At the HSE06 on r2SCAN+rVV10 geometries level, polar orthorhombic (Pca21) ZrO2 ((101) film at 0% biaxial strain, uniform polarization reversal through the tetragonal structure) shows a calculated band gap (at the transition state) of 5.85 eV.

According to LDA, (Na, B)-codoped ZnO in the rocksalt structure (4.17% and 4.17% of cation sites, respectively) (fully relaxed Zn44Na2B2O48 supercell, one special quasi-random structure) (remark: the same calculation in HSE06 missed its lab check) has a calculated band gap (counting any defect levels) of 1.18 eV.